Calculations on cubic manganese hexafluorozirconate (+0.5% equibiaxial strain in (001)) with PET-OMat-S (machine-learned potential) yield a lowest Γ-point phonon frequency excluding acoustic modes (imaginary reported as negative) of 33.29 1/cm. Calculations on HfTi2SiC4 (P3m1, no. 156) with GGA-PBEsol yield an electron effective mass of 0.60 m_0. With r²SCAN, we obtain for ZrGeSb (P4/nmm) (+1% uniaxial strain along [001]) an atomic volume of 21.3 A^3/atom. Calculations on KLaTi2O6 (C2/m, no. 12) with r2SCAN+D3(BJ)-ATM (remark: doubtful) yield an electron effective mass of 1.63 m_0.